TiSi2 [Fddd], C54 structure, axes b < a < c, in biaxial tension in (001), equal strains in the plane, free along its normal by r2SCAN meta-GGA → mean in-plane true stress (at 12% biaxial strain) 19.5 GPa, mean in-plane true stress (at 14% biaxial strain) 20.3 GPa, mean in-plane true stress (at 16% biaxial strain) 20.7 GPa, mean in-plane true stress (at 18% biaxial strain) 20.7 GPa, mean in-plane true stress (at 20% biaxial strain) 20.6 GPa, mean in-plane true stress (at 22% biaxial strain) 20.2 GPa
isolated N⁰–Al⁰ atom pair, most stable electronic state found, E = 0 for the dissociated atoms by scalar-relativistic MP2 (remark: not checked against measurements) → interaction energy (0.3 Å apart) 980.6 eV, interaction energy (0.35 Å apart) 680.0 eV, interaction energy (0.4 Å apart) 480.4 eV, interaction energy (0.45 Å apart) 345.9 eV, interaction energy (0.5 Å apart) 253.9 eV, interaction energy (0.6 Å apart) 145.0 eV
non-crystalline silicon oxycarbide containing 9 atom % C but no H (simulation cell Si42C10O64), reaction Si-C + NH3 → Si-NH2 + H-C of one molecule with one Si-C bond, for a single site chosen for its low-energy transition state, bond length 2.05 Å, the Si under attack bound to 2 O and 2 C and the departing C to 4 Si, Si–C–Si angles to the bond 100°, 101° and 113° by r²SCAN+rVV10 (remark: this method missed its lab check on reaction energies; the glass is a bond-switching model) → reaction energy (from the free gas and the empty glass, negative if favourable) -0.45 eV
Ru(0001) with O adatoms occupying one in four hcp hollows in a (2×2) array, reaction ZnEt2 → ZnEt* + Et* (dissociative adsorption), cell cross-section 1.01 nm² parallel to the surface by r²SCAN+rVV10 (remark: not checked against measurements) → reaction energy (from the separated reactants to the product) -2.12 eV, reaction energy (from the separated reactants to the product, at the best site found) -2.19 eV
substrate-free HfO2 film with a thickness of 6 cation layers, cut parallel to the (100) plane of the polar Pca21 crystal, polar axis along c, 1 HF adsorbed on each surface per 25 Å² cell by r²SCAN+rVV10 (remark: not checked against measurements) → surface stress along the cell's 5.01 Å edge (positive if tensile) 0.23 N/m, surface stress perpendicular to the cell's 5.01 Å edge (positive if tensile) 0.06 N/m, magnitude of the shear surface stress along the cell's 5.01 Å edge 2.28 N/m
ordered Sc0.125Al0.875N [Cm, monoclinic], Mg_Al center, ordered alloy, Wyckoff position 2a, coordinated by 4 N at an average distance of 1.91 Å by HSE06 hybrid DFT (remark: not checked against measurements) → zero phonon line (electron capture at charge 0) 4.59 eV, relaxation energy (electron capture at charge 0) 0.72 eV, mean phonon energy (electron capture at charge 0) 72 meV, lower bound on the Huang Rhys factor (electron capture at charge 0) 9.9, classical barrier to nonradiative capture (electron capture at charge 0) 5.21 eV, emission peak if radiative (electron capture at charge 0) 3.87 eV
amorphous SiOCN with 11% H (modelled as Si40O40N18C10H14), reaction Si-C + H2 → Si-H + H-C of one molecule with one Si-C bond, at one 1.98 Å bond picked for a low transition state, with the attacked Si bonded to 2 O, 1 N and 1 C, and the leaving C to 2 H and 2 Si at angles of 97°, 109° and 140° to the bond by PBE0-D3(BJ) on r²SCAN+rVV10 geometries (remark: the glass is a bond-switching model) → theoretical gap of the cell at Γ (before the molecule comes) 6.46 eV, theoretical gap of the cell at Γ (with the molecule beside it, before it reacts) 6.54 eV, theoretical gap of the cell at Γ (at the transition state) 6.11 eV, theoretical gap of the cell at Γ (in the product) 6.58 eV
isolated Ti⁰–Sn⁰ atom pair, most stable electronic state found, E = 0 for the dissociated atoms by scalar-relativistic CCSD(T) (remark: not checked against measurements) → interaction energy (0.25 Å apart) 11233.7 eV, interaction energy (0.3 Å apart) 7277.3 eV, interaction energy (0.35 Å apart) 4903.3 eV, interaction energy (0.4 Å apart) 3436.9 eV, interaction energy (0.45 Å apart) 2490.2 eV, interaction energy (0.5 Å apart) 1856.7 eV